Compound  Symmetry  Theory  Elastic constant C44 [GPa]  Drude plasma energy (mean over directions) [eV]  Resistivity times mean free path, ρλ (mean over directions) [10⁻¹⁶ Ω m²]  Poisson's ratio (Hill average)  Longitudinal speed of sound in a polycrystal [km/s]  Transverse speed of sound in a polycrystal [km/s]
Ca1 Cu1 La1 Pd1  F-43m  DFT-PBEsol  25.12  4.544  12.43  0.328  3.850  1.946